Calculated properties

| compound | space group | system | theory | remark | result | measured |
|---|---|---|---|---|---|---|
| Ti3Al (trititanium aluminide) | Pmmn | - | DFT-r2SCAN | without LO-TO splitting | top optical phonon 340 cm-1 | - |
| CaHfO3 (calcium hafnate) | Cmcm | - | DFT-r2SCAN | - | highest zone-centre vibration of the computed cell 742.5 cm⁻¹ | - |
| rock-salt strontium selenide | - | - | DFT-HSE06 | - | calculated band gap 3.11 eV | band gap 3.81 eV (NaCl type, single crystal, 2 K, indirect, X conduction band to Γ valence band) |
| K3BAsP | Cc | - | BEEF-vdW | - | volume 31.5 Å³/atom | - |
| Ga3Al2PAs4 | R3m | under uniaxial strain of -2.4% in the [11-20] direction | DFT-PBEsol | - | calculated band gap 0.97 eV | - |
| Pd3Ag | Pm-3m | -1.5% biaxial strain in the (001) plane | DFT (LDA) | - | density of states within about 0.2 eV of the Fermi level 1.056 states/eV per atom | - |
| Co8Al3C | P422 | - | DFT-PBEsol | - | transverse speed of sound in a polycrystal 2.253 km/s; elastic Debye temperature 341.8 K | - |
| Y2AuAg | Amm2 | - | DFT-r2SCAN | - | energy of formation -0.65 eV/atom | - |
| In2Al2Sb3As | P-4m2 | - | SevenNet-l3i5 (machine-learned potential) | - | shear modulus (Hill average) 16.84 GPa; Young's modulus (Hill average) 44.91 GPa; elastic constant C11 71.93 GPa; elastic constant C12 27.33 GPa; elastic constant C13 36.10 GPa; elastic constant C33 60.81 GPa | - |
| Si10GeC | Cm | - | DFT-r2SCAN | - | density of states within about 0.4 eV of the Fermi level 0.051 states/eV per atom; highest zone-centre vibration of the computed cell 684.6 cm⁻¹; energy of mixing from Si5C and Si5Ge in the P3m1 structure -0.890 meV/atom | - |
| BaRu2BP | I4mm | - | SevenNet-l3i5 (machine-learned potential) | - | energy of formation -0.63 eV/atom | - |
| Hg6ZnS2Se5 | R3m | - | r²SCAN+rVV10 | - | volume 27.0 Å³/atom | - |
| SnGeSiO6 | P312 | (0001)-plane biaxial strain: -3% | DFT-r2SCAN | - | lowest optical phonon at the zone centre (negative if imaginary) 228.1 cm⁻¹; mean electronic relative permittivity 3.711; long-wavelength refractive index (mean over directions) 1.927; birefringence (extraordinary less ordinary index) 0.003 | - |
| ordered SnSe0.5S0.5 | Pm | - | r²SCAN+rVV10 | - | density 5.650 g/cm³; mean distance to the nearest neighbour 2.673 Å; mean distance from S to its 3 nearest neighbours 2.664 Å; mean distance from Se to its 3 nearest neighbours 2.793 Å | - |
| Ba3CaS4 | Cmmm | - | DFT-r2SCAN | without LO-TO splitting | top optical phonon 254 cm-1 | - |
| Ga3PAs2 | Imm2 | - | PET-OMAD-S (machine-learned potential) | without LO-TO splitting | top optical phonon 351 cm-1 | - |
| RhO2 (rhodium dioxide) | R-3m | - | PBEsol+DMFT | - | calculated band gap 0.00 eV | - |
| Sc2Ru3Ni | R-3m | - | DFT-HSE06 | doubtful: it includes the strain energy of another functional's geometry | energy of formation -0.45 eV/atom | - |
| Hf3ZrGe4Sb4 | I4mm | at p = 3 GPa | DFT-PBEsol | - | volume 19.8 Å³/atom | - |
| ordered Ge2.5Si0.5N4 | F-43m | (111)-plane biaxial strain: +1.5% | DFT-PBEsol | - | volume 9.9 Å³/atom | - |
| BaInPdCd | R3m | - | r²SCAN+SOC | - | energy of formation -0.53 eV/atom | - |
| ordered Sc0.25Al0.75N | R3m | (0001)-plane biaxial strain: +0.75% | DFT-r2SCAN | - | strain normal to the (0001) plane -0.317 % | - |
| TiNbC2 | Pmm2 | - | DFT-HSE06 | - | volume 11.1 Å³/atom | - |
| InS | Pnnm | - | DFT-PBEsol | - | static permittivity 18.6 | - |